compound, space group, method, result
Ti2Ru3As2, R3m, r2SCAN, electron eff. mass (ab plane) 0.97 m_0; electron effective mass along [001] 0.57 m_0
rhombohedral NbHSe2, R3m, r²SCAN+rVV10, electron eff. mass (ab plane) 0.70 m_0; electron effective mass along [001] 0.59 m_0
VO2(R), -, r²SCAN+U, electron eff. mass (ab plane) 1.0 m_0; electron effective mass along [001] 1.7 m_0
tetragonal RbMoO(PO4)Cl, P4/nmm, r²SCAN+U, electron eff. mass (ab plane) 7.0 m_0
monoclinic Na3Cr2P3S12, P21/c, r2SCAN, electron effective mass along an axis tilted 28 degrees from [101] 6.7 m_0; m_e*[010] 12 m_0
orthorhombic Rb2ZrSeS2, Cmcm, r²SCAN+rVV10, electron effective mass along [001] 0.32 m_0; a-axis electron effective mass 2.6 m_0; m_e*[010] 6.5 m_0
triclinic C22H29BO4, P1, r²SCAN+rVV10, a-axis electron effective mass 2.5 m_0; electron effective mass along an axis tilted 2 degrees from [01−1] 4.0 m_0
Rb3AgGe4, Pmmn, r2SCAN, electron effective mass along [001] 0.43 m_0; a-axis electron effective mass 0.69 m_0; m_e*[010] 0.70 m_0